DFT results

We ran r²SCAN on monoclinic ordered Zn0.2Hg0.8S0.2Se0.2Te0.6 (Cm) (cell parameters taken from CdHg4SSeTe3) and found that its lowest optical phonon frequency at Γ (imaginary shown as negative) is 17.95 cm⁻¹.
When tetragonal ZnP2 (I4122) (cell parameters taken from CdP2) is calculated with evGW0@r²SCAN, the calculated bandgap is 1.15 eV. Experiment gives unstrained ZnP2 (black modification (type 2)) a band gap of 1.6 eV (single crystal, 2 K, from C exciton series, E parallel to c).
When tetragonal ordered CaCd0.5Zn0.5Te2 (I-4) is calculated with PBEsol, the bulk modulus is 28 GPa.
When rhombohedral Ta2CAs (R3m) is calculated with rVV10, the volume per atom is 14.7 Å^3/atom.
We ran optB86b-vdW on Mg3RhGa2 (Immm) (+1% uniaxial strain along [100]) and found that its calculated bandgap is 0.00 eV.
When InGaAl2Sb2As2 (Cm) is calculated with HSE06, the minimum first-shell distance around Sb is 2.629 Å and the maximum distance from Sb to its first-shell neighbors is 2.801 Å.
We ran HSE06 on orthorhombic NiCuGa (Amm2) and found that its calculated bandgap is 0.00 eV.
We ran SCAN+rVV10 on trigonal Ti3Pt3Pb2Si (P3m1) and found that its volume per atom is 18.8 Å^3/atom.
When Nb2W (C2/m) is calculated with PBEsol, the volume per atom is 16.8 Å^3/atom.
When tetragonal Hf3LiAl2 (P4/mmm) is calculated with vdW-DF3-opt1, the lowest optical phonon frequency at Γ (imaginary shown as negative) is 53.81 cm⁻¹.
We ran PBEsol on rhombohedral Ni3Zn3Ge (R-3m) (remark: without LO-TO splitting) and found that its maximum zone-center phonon frequency (no LO-TO splitting) is 293 cm⁻¹.
When orthorhombic Sc2ZrPdCu2Al3 (Amm2) is calculated with HSE06 (remark: doubtful: it relaxed to a cell whose proportions differ from the given one's by over 8%), the DOS within ~0.2 eV of E_F is 0.373 states/eV per atom.